With DFT (PBEsol), we obtain for substitutional As on the Si site (next to 4 Ge, 5 Si, 3 Ta and 2 Ti) in Ti2Ta2Ge3Si5 (space group C2) (1 out of 10) a density of states within about 0.4 eV of the Fermi level of 0.357 states/eV per atom. Calculations on Ba2SrCaS4 (space group Cmmm) with HSE06 hybrid DFT yield a computed band gap of 3.2 eV. With r2SCAN meta-GGA, we obtain for IrCoAl2 (space group P4/mmm) a lattice constant a of 2.934 Å, a lattice constant c of 11.56 Å, a density of 10.19 g/cm³, a mean distance to the nearest neighbour of 2.511 Å and a shortest distance between two atoms of 2.470 Å. Calculations on TaNb3Ni2Si4 (space group Cm) with r2SCAN+rVV10 yield a density of states within about 0.4 eV of the Fermi level of 0.300 states/eV per atom and an energy of mixing from Nb2NiSi2 and Ta2NiSi2 in the Immm structure of -0.936 meV/atom. Calculations on the Hf3P (010) surface (space group Cmcm) (10.2 Å slab) with PET-MAD-S 1.6 (machine-learned potential) yield a surface energy of 2.1 J/m2. Calculations on Nb6NiCu (space group I4/mmm) with DFT (PBEsol) yield a computed band gap of 0.0 eV. With DFT-LDA, we obtain for the Li2O (001) surface (space group P42/mnm) (4.6 Å slab) an electron affinity of 2.4 eV. With r2SCAN+D3(BJ), we obtain for a neutral Sn antisite on the Ta site in Ti3TaSn2 (space group P-3m1) (54-atom supercell) a density of states within about 0.4 eV of the Fermi level of 0.758 states/eV per atom. With HSE06 hybrid DFT, we obtain for Nb6CoRh (space group Pm-3) a density of states within about 0.4 eV of the Fermi level of 0.572 states/eV per atom, a shear modulus (Hill average) of 97.88 GPa, a Young's modulus (Hill average) of 255.7 GPa, an elastic constant C11 of 427.4 GPa, an elastic constant C12 of 115.7 GPa and an elastic constant C44 of 71.03 GPa. With DFT-LDA, we obtain for Li substituting for Ge in GeSb2Te4 (space group R3m) (1 in 4) (remark: doubtful: it includes the strain energy of another functional's geometry) a substitution energy of -0.9 eV. With optPBE-vdW, we obtain for substitutional Ta on the Co site in fct CoPt (1 out of 16) a density of states within about 0.4 eV of the Fermi level of 1.152 states/eV per atom, a spin polarisation near the Fermi level of -54.80 %, a net spin moment of the cell of 31.55 μB and a largest spin moment on one atom of 1.831 μB. With MACE-MPA-0 (machine-learned potential), we obtain for the neutral Cu interstitial in K2AcLaS4 (space group P2/m) (32-atom cell, chemical potentials of the pure elements) a formation energy of 1.3 eV. With DFT (PBEsol), we obtain for CaCoMnGe2 (space group I-4m2) a lowest optical phonon at the zone centre (negative if imaginary) of 117.8 cm⁻¹. Calculations on IrCoCu2Al6 (space group P3m1) with DFT (PBEsol) yield a density of states within about 0.4 eV of the Fermi level of 0.289 states/eV per atom. Calculations on the Ba2NiZn (11-20) surface (space group R3m) (4.3 Å slab) with r2SCAN meta-GGA yield a mean distance to the nearest neighbour of 2.662 Å, a distance between the film's outermost nuclei of 2.754 Å and a shortest distance between two atoms of 2.350 Å. Calculations on the SrCa2Zn3 (110) surface (space group P4/mmm) (7.8 Å slab) with HSE06 hybrid DFT yield a density of states within about 0.2 eV of the Fermi level of 0.679 states/eV per atom. With TM, we obtain for the Ta2InSe2S2 (100) surface (space group Imm2) (8.5 Å slab) a density of states within about 0.2 eV of the Fermi level of 0.348 states/eV per atom. Calculations on BaRh2P2 (space group I4/mmm) with optB86b-vdW yield a density of states within about 0.4 eV of the Fermi level of 0.680 states/eV per atom. Calculations on a sheet of MgS2C2O6F6 (space group R-3) (2 layers) with r2SCAN+D3(BJ) yield an electron affinity of 0.6 eV. Calculations on substitutional Hf on the Nb site (site 1 of 2) in NbRh (space group P2/m) (1 out of 12) with r2SCAN+SOC (remark: doubtful: the cells may differ in a second way, such as a distortion that only some of them made, so their differences needn't come from the stated change) yield a density of states within about 0.4 eV of the Fermi level of 0.784 states/eV per atom. With r2SCAN+rVV10, we obtain for Sn2Pt2SSe7 (space group P1) a computed widest gap near the Fermi level of 0.701 eV and a computed gap between filled and empty levels of 0.701 eV. With DFT (PBEsol), we obtain for a neutral Pd vacancy defect (10-fold site) in ScPdSn (space group P-62c) (36-atom supercell) a density of states within about 0.4 eV of the Fermi level of 0.434 states/eV per atom. With r2SCAN meta-GGA, we obtain for substitutional Sn on the As site (site 3 of 4) in InGa2Al3As6 (space group R3) (1 out of 24) a lattice constant a of 7.043 Å, a lattice constant c of 20.08 Å, a mean distance from the doped site to its 4 nearest neighbours of 2.596 Å and a change in volume per atom of 1.216 %. With r2SCAN+D3(BJ)-ATM, we obtain for the Ag2CuInS4 (100) surface (space group I-4) (14.0 Å slab) (remark: doubtful: it includes the strain energy of another functional's geometry) a surface energy of 0.6 J/m2.